Calculated properties

Formula, Space group, System, Theory, Remark, Result
ordered Cs0.5Rb0.5KPtTe2, C2, -, hybrid DFT (HSE06), -, volume 35.4 Å³/atom
NiTl2PbO6, C2, "V_{O}^0 (site 2 of 3), pure-element reservoirs, 30-atom supercell", r2SCAN+rVV10, doubtful: it includes the strain energy of another functional's geometry, formation energy 1.71 eV
CaMgS2, Cmcm, "(001)-oriented surface, 16.4 Å slab", HISS, -, calculated band gap 4.64 eV
η-Ti3N2, -, "O_{N}, 1 out of 14", DFT (PBEsol), -, density of states within about 0.4 eV of the Fermi level 0.535 states/eV per atom
Y6In2N, Fm-3m, "Ge_{In}, 1 out of 8", optB88-vdW, -, density of states within about 0.4 eV of the Fermi level 0.754 states/eV per atom
CsCuS, Cmcm, "(100)-oriented surface, 5.3 Å slab", hybrid DFT (HSE06), -, calculated band gap 2.22 eV
ZrPd2O6, P-31m, "(11-20)-oriented surface, 10.2 Å slab", hybrid DFT (HSE06), -, calculated smallest direct gap 1.847 eV
In2Ga2Al3P7, P1, "In_{Ga}^0 (site 2 of 2), cell size N_atoms = 28", DFT (PBEsol), -, calculated widest gap near the Fermi level 1.399 eV; calculated gap between filled and empty levels 1.399 eV
hexagonal potassium bismuthide, P6_3/mmc, "(0001)-oriented surface, 10.9 Å slab", DFT (r2SCAN), -, surface energy 0.20 J/m2
Ga6PAs2Sb3, Cm, "V_{Ga}^0 (next to 2 As and 2 Sb), cell size N_atoms = 36", r2SCAN+rVV10, -, calculated gap between filled and empty levels 0.000 eV
SrScHfPt2, -, "(100) film, about 9 Å thick", hybrid DFT (HSE06), -, calculated band gap 0.00 eV
Ta2Nb2CN3, P-3m1, -, TASK, -, density of states within about 0.2 eV of the Fermi level 0.349 states/eV per atom